First-principles data

MS0 predicts that KInAs (space group C2/m) (remark: doubtful: it includes the strain energy of another functional's geometry) has a ΔEf of -0.48 eV per atom.

rSCAN predicts that SrYLuH8 (space group No. 47) (1 + 1 superlattice) (remark: doubtful: it includes the strain energy of another functional's geometry) has a ΔEf of -0.50 eV per atom.

PBEsol predicts that L12 TiPt3 (space group No. 221) has a ΔEf of -0.88 eV per atom.

HSE06 predicts that FeReAu2Ga4 (space group No. 25) (1 + 1 superlattice) (remark: doubtful: it includes the strain energy of another functional's geometry) has a ΔEf of 0.00 eV per atom.

r²SCAN gives ZrRhPdAg (space group No. 47) a ΔEf of -0.59 eV per atom.

rVV10 gives CoAgPtNiAl4 (space group Pmmm) (1 + 1 superlattice) a ΔEf of -0.52 eV per atom.

r²SCAN gives BaSr3In4As2P2 (space group No. 8) (2 + 2 superlattice) a ΔEf of -0.88 eV per atom.

PBEsol predicts that Ti4Ga2GeC (space group No. 164) (1 + 1 superlattice) has a ΔEf of -0.59 eV per atom.

PBEsol gives Nb6TlIn (space group No. 115) (2 + 2 superlattice) a ΔEf of 0.06 eV per atom.

PET-MAD-S 1.6 (machine-learned potential) predicts that TiRh4Zn2Al (space group No. 123) has a ΔEf of -0.85 eV per atom.

BLYP gives NiCu3 (space group I4/mmm) (remark: doubtful: it includes the strain energy of another functional's geometry) a ΔEf of 0.04 eV per atom.

RPA@r2SCAN predicts that CMo2 (space group P-3m1) has a ΔEf of -0.08 eV per atom. In the lab, CMo2 (phase not stated) shows a formation enthalpy of -10.9 kcal/mol (298 K).

PBEsol predicts that IrRuO4 (space group No. 14) (1 + 1 superlattice) has a ΔEf of -0.98 eV per atom.

PBEsol gives La2AgAuIn6 (space group No. 99) (2 + 2 superlattice) a ΔEf of -0.46 eV per atom.

HSE06 predicts that SrSbO2Cl (space group No. 11) has a ΔEf of -2.15 eV per atom.

LAK gives Hg4SrAs2 (space group No. 166) (remark: doubtful: it includes the strain energy of another functional's geometry) a ΔEf of 0.06 eV per atom.